First-principles data

Calculations on InAl2N2As(11-20) surface in P3m1 (film 7.0 angstroms in thickness) with DFT-LDA (remark: doubtful: it includes the strain energy of another functional's geometry) yield a specific surface energy of 0.85 J m-2.
Calculations on the (100) surface of LiC in Immm (10.9 Å film) with optB88-vdW (remark: doubtful: it includes the strain energy of another functional's geometry) yield a specific surface energy of 0.75 J m-2.